Crystal	Space group	Method	Result
C8H10CoN4O6S2	P-1	r2SCAN+rVV10	NN Co–O separation 2.00 Å
Ba2Cu6As3	P-62m	DFT-r2SCAN	NN Cu–As separation 2.38 Å; NN Ba–As separation 3.38 Å